Simulation summary

PdSn on diamond(111) by r2SCAN with HSE06 band edges (remark: this method failed its lab check) → Schottky barrier height for electrons 4.12 eV, Schottky barrier height for holes 1.18 eV
ScB₁₂/SiGe(110) Schottky contact by r2SCAN with HSE06 band edges (remark: this method failed its lab check) → Schottky barrier height for electrons 0.56 eV, Schottky barrier height for holes 0.47 eV
Sr₂In₂O₅(100) covered by Au(100) by r2SCAN+rVV10 with HSE06 band edges (remark: this method failed a lab check: a barrier's change between two metals on one substrate) → Schottky barrier height for electrons 1.86 eV, Schottky barrier height for holes 0.44 eV
TiN on BP(001) by r2SCAN with HSE06 band edges (remark: this method failed a lab check: a barrier's change between two contacts on one III–V crystal; this method failed a lab check: a barrier's change between two nitrides or other such compounds on Si or Ge) → Schottky barrier height for electrons 1.04 eV, Schottky barrier height for holes 0.90 eV
AlInAs₂(100) [zincblende (110)] covered by RuAl(110) by r2SCAN+rVV10 with HSE06 band edges (remark: this method failed a lab check: a barrier's change between two metals on one substrate) → Schottky barrier height for electrons 0.50 eV, Schottky barrier height for holes 0.90 eV
CdBr₂(0001) [4H polytype] covered by Cu₃Al(100) by r2SCAN+rVV10 with HSE06 band edges (remark: this method failed a lab check: a barrier's change between two metals on one substrate) → Schottky barrier height for electrons 0.47 eV, Schottky barrier height for holes 3.41 eV
a-Al₀.₈Sc₀.₂O₁.₅/Ge interface by r2SCAN with hybrid band edges (remark: a learned potential made the glass; this method failed its lab check) → conduction-edge offset (insulator relative to the semiconductor) 2.719 eV, valence-edge offset (hole barrier) 3.645 eV
a-Zr₀.₇Si₀.₃O₂/monolayer WSe₂ interface by r2SCAN with hybrid band edges (remark: a learned potential made the glass; this method failed its lab check) → conduction-edge offset (insulator relative to the semiconductor) 1.121 eV, valence-edge offset (hole barrier) 3.341 eV